{"compound": "Ag2HgSnTeS3", "space_group": "Cm", "method": "r2SCAN+rVV10", "theoretical band gap [eV]": 0.11}
{"compound": "Al2MnSeS3", "space_group": "#1", "method": "DFT-r2SCAN", "theoretical band gap [eV]": 2.71}
{"compound": "ThCr2Si2-type Pd2LaAs2", "method": "DFT-r2SCAN", "theoretical band gap [eV]": 0.00, "experimental value": "band gap = 0 eV (ThCr2Si2 type, collapsed tetragonal, a metal, no gap)"}
{"compound": "Zn3Rb2S4", "space_group": "#72", "method": "DFT-r2SCAN", "theoretical band gap [eV]": 3.29}
{"compound": "Sc7NiCl12", "space_group": "#148", "method": "DFT-r2SCAN", "theoretical band gap [eV]": 0.25}
{"compound": "Rh5Y8C12", "space_group": "#12", "method": "DFT-r2SCAN", "theoretical band gap [eV]": 0.00}
{"compound": "Ba2GeTe2Se2", "space_group": "#11", "method": "r2SCAN+rVV10", "theoretical band gap [eV]": 1.11}
{"compound": "Ru3LaBa4O12", "space_group": "#12", "method": "DFT-r2SCAN", "theoretical band gap [eV]": 0.40}
{"compound": "NiSrC2", "space_group": "#38", "method": "DFT-r2SCAN", "theoretical band gap [eV]": 0.18}
{"compound": "Mo2AlKO8", "space_group": "#164", "method": "DFT-r2SCAN", "theoretical band gap [eV]": 4.36}
{"compound": "MgGeP2", "space_group": "#115", "method": "DFT-r2SCAN", "theoretical band gap [eV]": 0.57, "experimental value": "MgGeP2 (sphalerite, F-43m): band gap = 2.0 eV"}
{"compound": "TeSe2", "space_group": "#166", "method": "r2SCAN+rVV10", "theoretical band gap [eV]": 0.22}